First-principles data

Calculations on Ni$_5$Fe (space group C2/m) with r2SCAN meta-GGA yield a density of 9.01 g/cm^3, a decomposition energy ΔE$_d$ (compound minus competing phases) of 41 meV/atom, a cohesive energy E$_c$ of 4.70 eV/atom and a total density of states (TDOS) at E$_F$ of 0.87 per eV per atom.
With r2SCAN meta-GGA, we obtain for the (20-1) surface of Fe8Co2Ga (space group C2/m) a surface energy γ of 2.34 J m⁻².
With a photovoltaic cell's simulation (drift-diffusion from r2SCAN+rVV10 and HSE06, with an input set by hand), we obtain for YAlSe3 (space group Pm) (light: 520, lifetime: 1, gap: HSE06, bands: semilocal, shift: -0.23) (remark: with an input set by hand) a power conversion efficiency under 520 nm laser illumination of 53.5 %, an open-circuit voltage under 520 nm laser illumination of 1.65 V, a J$_{sc}$/P$_{in}$ (520 nm laser) of 406 mA/W and a fill factor under 520 nm laser illumination of 80 %.
With PBEsol+DMFT at 600 K, paramagnetic, we obtain for NiSO$_4$ (space group Cmcm) a largest equal-time local moment along one axis in DMFT of 1.92 μB, a DMFT long-time local moment along one axis in the paramagnetic state, maximum over sites of 1.89 μB and a paramagnetic DFT+DMFT gap of 6.1 eV.